Simulation summary

We ran hybrid DFT (HSE06) on AgRbK2OI2 (I4mm) and found that its formation enthalpy is -1.15 eV atom⁻¹.

We ran PET-OMAD-S (machine-learned potential) on Mg₄S₂SeTe (Cm, monoclinic) and found that its formation enthalpy is -1.22 eV atom⁻¹.

We ran TPSS on CdSiSb₂ (I4̄2d, tetragonal) (remark: doubtful: the gap is so narrow that the bands may be inverted) and found that its hole effective mass (harmonic mean over directions) is 0.047 m_0.

We ran DFT (PBEsol) on CoAlRuCu (I4/mmm) and found that its magnetization M is 0.39 μ_B/atom.